Simulation summary

## reaction NiCp(NO)* → Ni(Cp)* + NO* on Ni-terminated δ-Ni2Si(100) (axes b < a < c) precovered with 4.8 I per nm², 1.05 nm² cell
rev-vdW-DF2 results
remark: this method missed its lab check on clean surfaces' barriers; no saddle was found on the path
forward barrier on the proposed reaction coordinate, measured from the adsorbed reactant: 0.28 eV
E_max(proposed path) − E(gas-phase reactant): -1.15 eV

## AlHCl2(ads) → AlCl2(ads) + H(ads) on the Co(0001) surface
optB88-vdW//rev-vdW-DF2 results
remark: the same calculation in rev-vdW-DF2 missed its lab check; a bond is so stretched that an adsorbate may be little more than its pieces; no saddle, as the path falls straight to the products; the top lies below the separated reactants or products
forward barrier on the proposed reaction coordinate, measured from the adsorbed reactant: -0.05 eV

## reaction AlH(Cp)* → Al(Cp)* + H* on Al/Cu-terminated θ-CuAl2(101)
RPBE//rev-vdW-DF2 results
remark: no saddle, as the path falls straight to the products
forward barrier on the proposed reaction coordinate, measured from the adsorbed reactant: 0.23 eV

## SiH3CH3* dissociation into SiH2CH3* and H* on Si-terminated TaSi2(10-12) with 6.5 preadsorbed I atoms per nm², 1.53 nm² cell
optB88-vdW//rev-vdW-DF2 results
remark: the same calculation in rev-vdW-DF2 missed its lab check on clean surfaces' barriers; the surface itself rearranges; an adsorbed state may be short-lived; the barrier may be far too high, as the path may not begin at the reactant's lowest pose; the layer rearranges into a higher form than its reference, and a lower one may exist; the search may have missed a lower arrangement of the layer; the barrier may be far too high, as the top wasn't joined to the reactant; getting through the layer probably has a higher barrier; no saddle, as the path falls straight to the products
forward barrier on the proposed reaction coordinate, measured from the adsorbed reactant: 1.51 eV

## reaction SiH2I2* → SiH2I* + I* on Si-terminated C54-TiSi2(111) precovered with 3.9 (Cp) per nm², 1.82 nm² cell
optB88-vdW//rev-vdW-DF2 results
remark: the same calculation in rev-vdW-DF2 missed its lab check on clean surfaces' barriers; an adsorbed state may be short-lived; it may split as it lands; the layer has a lower arrangement that the search missed; the barrier may be far too high, as the top wasn't joined to the reactant; no saddle, as the path falls straight to the products
forward barrier on the proposed reaction coordinate, measured from the adsorbed reactant: 1.13 eV

## Si2H6(ads) → 2 SiH3(ads) on NbSi2(10-12) (Si-terminated) with a preadsorbed I coverage of 5.2 nm⁻², 1.53 nm² cell
rev-vdW-DF2 results
remark: this method missed its lab check on clean surfaces' barriers; the surface itself rearranges; an adsorbed state may be short-lived; the layer rearranges into a higher form than its reference, and a lower one may exist; no saddle, and the path may rise further
forward barrier on the proposed reaction coordinate, measured from the adsorbed reactant: 1.55 eV

## the reaction CF3CHO* → CF3CO* + H* on Ir(100)
r²SCAN+rVV10//rev-vdW-DF2 results
remark: the same calculation in rev-vdW-DF2 missed its lab check; no saddle was found on the path
forward barrier on the proposed reaction coordinate, measured from the adsorbed reactant: 0.00 eV
E_max(proposed path) − E(gas-phase reactant): -1.83 eV

## reaction Ru(CH3C(O)CHC(CH2)O)(acac)(CO)2* → Ru(acac)(CO)2* + CH3C(O)CHC(CH2)O* on Ru(0001), acac: acetylacetonate
rev-vdW-DF2 results
remark: this method missed its lab check; the barrier may be far too high, as the top wasn't joined to the reactant; no saddle, as the path falls straight to the products
forward barrier on the proposed reaction coordinate, measured from the adsorbed reactant: 0.51 eV

## Co(CO)4* → Co(CO)3* + CO* step on a mixed Al/Co-terminated CoAl(110) slab carrying 4.4 co-adsorbed CO per nm² beforehand, 0.91 nm² cell
RPBE//rev-vdW-DF2 results
remark: an adsorbed state may be short-lived; it may split as it lands; no saddle, as the path falls straight to the products
forward barrier on the proposed reaction coordinate, measured from the adsorbed reactant: 0.10 eV

## Al(CH3CH(CH2)CH3)Cl2(ad) dissociation to AlCl2(ad) + CH3CH(CH2)CH3(ad) over NiAl(100) (Al termination)
RPBE//rev-vdW-DF2 results
remark: the barrier may be far too high, as the top wasn't joined to the reactant; no saddle, as the path falls straight to the products
forward barrier on the proposed reaction coordinate, measured from the adsorbed reactant: 0.62 eV
E_max(proposed path) − E(gas-phase reactant): -0.97 eV

## reaction Ru(dmbd)(CO)3* → Ru(CO)3* + dmbd* on Al-terminated RuAl(100) precovered with 22.3 Ru per nm², 1.61 nm² cell, dmbd: 2,3-dimethylbutadiene
optB88-vdW//rev-vdW-DF2 results
remark: the same calculation in rev-vdW-DF2 missed its lab check on clean surfaces' barriers; an adsorbed state may be short-lived; it may split as it lands; the surface itself rearranges; the layer rearranges into a higher form than its reference, and a lower one may exist; the search may have missed a lower arrangement of the layer; no saddle was found on the path
forward barrier on the proposed reaction coordinate, measured from the adsorbed reactant: 0.23 eV

## the reaction Ni(dmap)* → Ni* + dmap* on Ni(111), dmap: 1-dimethylamino-2-propoxide
r²SCAN+rVV10//rev-vdW-DF2 results
remark: the same calculation in rev-vdW-DF2 missed its lab check; no saddle, as the path falls straight to the products
forward barrier on the proposed reaction coordinate, measured from the adsorbed reactant: 0.36 eV